Simulation summary

splitting of a free PbH2 molecule into neutral PbH and H fragments
functional: r²SCAN-D4//ωB97X-D3(BJ)
remark: not checked against measurements
bond dissociation energy at 0 K: 2.12 eV

gas-phase dissociative electron attachment e⁻ + GeCl(OEt) → GeCl + OEt⁻
functional: ωB97M-V//ωB97X-D3(BJ)
remark: not checked against measurements
thermochemical threshold energy at 0 K: 2.32 eV

Al(acac)I2* on Al/Ni-terminated NiAl(110), acac: acetylacetonate
functional: detailed balance with unit sticking on optB88-vdW//rev-vdW-DF2
remark: the same calculation in rev-vdW-DF2 missed its lab check on binding energies
log10 of the desorption rate constant in s⁻¹ (200 °C): 9.2
log10 of the desorption rate constant in s⁻¹ (300 °C): 11.2
log10 of the desorption rate constant in s⁻¹ (400 °C): 12.6

gas-phase dissociative ionization e⁻ + SiF2(NMe2) → SiF2 + NMe2⁺ + 2 e⁻
functional: ωB97M-V//ωB97X-D3(BJ)
remark: not checked against measurements; a ground state's spin is unsure; the ion is taken intact, though it has a lower isomer
thermochemical threshold energy at 0 K: 10.68 eV

zinc blende AlN with Be on 12.5% of the cation sites and compensating vacancies on 4.17% of the N sites, stress-free, one quasi-random Al42Be6N46 cell
functional: r2SCAN meta-GGA
remark: not checked against measurements
energy relative to the wurtzite phase: 86.4 meV per formula unit

the gas-phase dissociation CI3 → CI2 + I
functional: ωB97M-V//ωB97X-D3(BJ)
remark: not checked against measurements
bond dissociation energy at 0 K: 1.87 eV

non-crystalline In–Ga–Zn oxide with [In]:[Ga]:[Zn] = 1:3:6, O atom (bonded to 2 Ga and 2 Zn; 2.53 Å from the defect) at interstitial H (charge +1; as a hydroxyl; nearest metals Zn at 2.4 Å, Ga at 2.4 Å, Ga at 2.5 Å, Ga at 2.5 Å and Zn at 2.6 Å)
functional: r2SCAN meta-GGA
remark: not checked against measurements; a learned potential made the glass; includes a lasting rearrangement of the glass; without the cell's charged background, about 0.2 eV higher per unit of positive charge; with the core hole its sign may differ
initial-state O 1s binding-energy shift (relative to its element's mean in the defect-free film): 0.17 eV
initial-state O 1s binding-energy shift (relative to the same atom without the defect): -0.23 eV

CHF3 on the Si(100)-(2×1):Cl surface, one Cl on every dimer atom, coverage 0.85 × 10¹⁴ cm⁻², molecular state
functional: r²SCAN+rVV10
deformation energy of the surface: 0.00 eV
deformation energy of the adsorbate: 0.00 eV
interaction energy of the deformed adsorbate and surface: -0.20 eV
nonlocal dispersion term of the adsorption energy: -0.12 eV
zero-point energy change on adsorption: 0.01 eV
highest harmonic wavenumber of the adsorbate: 3114 cm-1